Compound  Case  Theory  Remark  Activation barrier from the adsorbed state [eV]  Transition state energy with respect to the isolated reactants [eV]  Energy barrier of the reverse step [eV]  Energetic span of the reaction path (largest rise from any state to a later one) [eV]
otherwise H-covered Si0.5Ge0.5(001)-2×1  reaction SiHCl3(g) → SiHCl2* + Cl* (dissociative adsorption) at the two atoms of one dimer (bare Si and bare Si), 2.46 nm² cell  rev-vdW-DF2//r2SCAN+rVV10  r2SCAN+rVV10 missed its lab check on barriers; one random arrangement of the alloy  0.28  -0.12  2.10  0.28